Simulation summary

crystal; symmetry; system; theory; remark; result
Au3AgNi2; P4/mmm; -; r2SCAN; -; net magnetic moment μ 0.1 μB/atom
Ba2BiNa2Sb; No. 115; -; PBE0; -; atomic volume 42 Å3/atom
Cu4PtRh; No. 123; -; PET-OMAD-S (machine-learned potential); -; "C44 108.0 GPa; ν_H 0.382; aggregate compressional wave velocity V_P 4.373 km s⁻¹; S-wave velocity of the polycrystalline material 1.911 km s⁻¹; elastic Debye temperature θ_D 277.8 K"
Hf3Ti2SSe9; P3m1; -; rVV10; -; "density of states within about 0.4 eV of the Fermi energy 0.258 states/eV per atom; G_VRH 23.04 GPa; aggregate Young's modulus Y (VRH) 57.08 GPa; C11 110.9 GPa; C12 24.81 GPa; C13 13.12 GPa"
HgZn4SeTe4; Cm; -0.75% biaxial strain in the (001) plane; PBEsol; -; atomic volume 28 Å3/atom
Sn3GeO8; P-4m2; +2% biaxial strain in the (110) plane; r2SCAN; without LO-TO splitting; top zone-centre optical mode 783 cm-1
BaClHO; No. 186; -; PBEsol+D3(BJ); -; "⟨ε_∞⟩ 2.819; n_avg (long-wavelength limit, mean over directions) 1.679; birefringence Δn (n_e − n_o) -0.027"
C3TaTi5; No. 157; -; HSE06; -; ΔE_f -0.8 eV per atom